Calculated properties

1. C14H16N2O8Zn (space group P-1): r²SCAN+rVV10 shifted to the HSE06 gap calculated onset above band gap 0.19 eV, onset of direct absorption at 10 per μm 3.11 eV, direct absorption at 589 nm 0.00 per μm, efficiency of an ideal solar cell 0.5 μm thick by direct absorption 3.6 %
2. monoclinic In2S3TeZn (space group P2/m, #10): r²SCAN+rVV10 shifted to the HSE06 gap calculated onset above band gap 0.27 eV, onset of direct absorption at 10 per μm 2.99 eV, direct absorption at 589 nm 1.5 per μm, efficiency of an ideal solar cell 0.5 μm thick by direct absorption 21.7 %
3. Ta3TeI7 (space group P63mc): r²SCAN+rVV10 shifted to the HSE06 gap calculated onset above band gap 0.09 eV, onset of direct absorption at 10 per μm 2.02 eV, direct absorption at 589 nm 15 per μm, efficiency of an ideal solar cell 0.5 μm thick by direct absorption 30.7 %
4. monoclinic bismuth cobalt oxide (BiCo4O8) (space group C2/m, #12): r²SCAN+U shifted to the HSE06 gap calculated onset above band gap 0.49 eV, onset of direct absorption at 10 per μm 2.50 eV, direct absorption at 589 nm 0.33 per μm, efficiency of an ideal solar cell 0.5 μm thick by direct absorption 14.2 %
5. orthorhombic Br3Cu3P4S3 (space group Pnma, #62): r²SCAN shifted to the HSE06 gap calculated onset above band gap 0.35 eV, onset of direct absorption at 10 per μm 3.60 eV, direct absorption at 589 nm 0.00 per μm, efficiency of an ideal solar cell 0.5 μm thick by direct absorption 4.2 %
6. monoclinic lithium neptunium telluride (Li2NpTe3) (space group C2/m, #12): r²SCAN+rVV10 shifted to the HSE06 gap calculated onset above band gap 0.12 eV, onset of direct absorption at 10 per μm 1.69 eV, direct absorption at 589 nm 27 per μm, efficiency of an ideal solar cell 0.5 μm thick by direct absorption 28.8 %
7. orthorhombic potassium silver fluoride (KAgF3) (space group Pnma, #62): r²SCAN shifted to the HSE06 gap calculated onset above band gap 0.21 eV, onset of direct absorption at 10 per μm 2.59 eV, direct absorption at 589 nm 0.083 per μm, efficiency of an ideal solar cell 0.5 μm thick by direct absorption 16.4 %
8. Sr4NiTaO8 (space group Cmmm): r²SCAN+U shifted to the HSE06 gap calculated onset above band gap 0.48 eV, onset of direct absorption at 10 per μm 2.63 eV, direct absorption at 589 nm 0.00 per μm, efficiency of an ideal solar cell 0.5 μm thick by direct absorption 13.3 %
9. monoclinic thallium lead uranium telluride (Tl3Pb2UTe6) (space group C2/m, #12): r²SCAN+rVV10 shifted to the HSE06 gap calculated onset above band gap 0.18 eV, onset of direct absorption at 10 per μm 1.05 eV, direct absorption at 589 nm 16 per μm, efficiency of an ideal solar cell 0.5 μm thick by direct absorption 22.1 %
10. triclinic strontium chromium oxide (Sr2Cr3O8) (space group P-1, #2): r²SCAN+U shifted to the HSE06 gap calculated onset above band gap 0.00 eV, onset of direct absorption at 10 per μm 2.38 eV, direct absorption at 589 nm 0.00 per μm, efficiency of an ideal solar cell 0.5 μm thick by direct absorption 19.8 %
11. monoclinic Cl10H30Ir2N10Pt (space group C2/m, #12): r²SCAN+rVV10 shifted to the HSE06 gap calculated onset above band gap 0.28 eV, onset of direct absorption at 10 per μm 2.48 eV, direct absorption at 589 nm 0.50 per μm, efficiency of an ideal solar cell 0.5 μm thick by direct absorption 14.1 %
12. monoclinic I3OSc2 (space group C2/m, #12): r²SCAN+rVV10 shifted to the HSE06 gap calculated onset above band gap 0.43 eV, onset of direct absorption at 10 per μm 1.57 eV, direct absorption at 589 nm 2.9 per μm, efficiency of an ideal solar cell 0.5 μm thick by direct absorption 17.3 %
13. triclinic sodium lithium mercury fluoride (Na2LiHgF6) (space group P1, #1): r²SCAN shifted to the HSE06 gap calculated onset above band gap 0.13 eV, onset of direct absorption at 10 per μm 1.71 eV, direct absorption at 589 nm 0.00 per μm, efficiency of an ideal solar cell 0.5 μm thick by direct absorption 17.1 %
14. chalcopyrite AlAs2In: r²SCAN+rVV10 shifted to the HSE06 gap calculated onset above band gap 0.06 eV, onset of direct absorption at 10 per μm 2.82 eV, direct absorption at 589 nm 3.6 per μm, efficiency of an ideal solar cell 0.5 μm thick by direct absorption 26.9 %
15. tetragonal mercury gallium aluminum selenide (HgGaAlSe4) (space group I-4, #82): r²SCAN+rVV10 shifted to the HSE06 gap calculated onset above band gap 0.04 eV, onset of direct absorption at 10 per μm 3.17 eV, direct absorption at 589 nm 0.00 per μm, efficiency of an ideal solar cell 0.5 μm thick by direct absorption 15.3 %
16. trigonal CaO6RhTe (space group P312, #149): r²SCAN shifted to the HSE06 gap calculated onset above band gap 0.09 eV, onset of direct absorption at 10 per μm 1.86 eV, direct absorption at 589 nm 26 per μm, efficiency of an ideal solar cell 0.5 μm thick by direct absorption 21.2 %
17. monoclinic calcium tin telluride (CaSn5Te6) (space group C2/m, #12): r²SCAN+rVV10 shifted to the HSE06 gap calculated onset above band gap 0.24 eV, onset of direct absorption at 10 per μm 1.08 eV, direct absorption at 589 nm 100 per μm, efficiency of an ideal solar cell 0.5 μm thick by direct absorption 18.0 %
18. orthorhombic CaMn3O12Sr3Ti (space group Pma2, #28): r²SCAN+U shifted to the HSE06 gap calculated onset above band gap 0.40 eV, onset of direct absorption at 10 per μm 2.69 eV, direct absorption at 589 nm 0.029 per μm, efficiency of an ideal solar cell 0.5 μm thick by direct absorption 13.9 %
19. monoclinic Co3CuO16P4 (space group Pm, #6): r²SCAN+U shifted to the HSE06 gap calculated onset above band gap 0.04 eV, onset of direct absorption at 10 per μm 1.92 eV, direct absorption at 589 nm 7.7 per μm, efficiency of an ideal solar cell 0.5 μm thick by direct absorption 27.8 %
20. monoclinic Er2Mo3O10(SeO3)2·H2O (space group P21/m, #11): r²SCAN shifted to the HSE06 gap (remark: 4f levels left out) calculated onset above band gap 1.02 eV, onset of direct absorption at 10 per μm 4.19 eV, direct absorption at 589 nm 0.00 per μm, efficiency of an ideal solar cell 0.5 μm thick by direct absorption 2.0 %
21. monoclinic sodium manganese chloride (NaMn2Cl6) (space group C2/m, #12): r²SCAN+U shifted to the HSE06 gap calculated onset above band gap 0.17 eV, onset of direct absorption at 10 per μm 0.65 eV, direct absorption at 589 nm 12 per μm, efficiency of an ideal solar cell 0.5 μm thick by direct absorption 9.5 %
22. monoclinic cesium rubidium neptunium selenide (Cs3RbNp2Se6) (space group C2/m, #12): r²SCAN+rVV10 shifted to the HSE06 gap calculated onset above band gap 0.16 eV, onset of direct absorption at 10 per μm 2.98 eV, direct absorption at 589 nm 4.6 per μm, efficiency of an ideal solar cell 0.5 μm thick by direct absorption 22.9 %
23. monoclinic FK2ORb (space group P21/m, #11): r²SCAN shifted to the HSE06 gap calculated onset above band gap 0.33 eV, onset of direct absorption at 10 per μm 3.71 eV, direct absorption at 589 nm 0.00 per μm, efficiency of an ideal solar cell 0.5 μm thick by direct absorption 6.2 %
24. monoclinic sodium titanium vanadium chloride (NaTiVCl6) (space group C2/c, #15): r²SCAN+U shifted to the HSE06 gap calculated onset above band gap 0.07 eV, onset of direct absorption at 10 per μm 2.35 eV, direct absorption at 589 nm 0.00 per μm, efficiency of an ideal solar cell 0.5 μm thick by direct absorption 9.7 %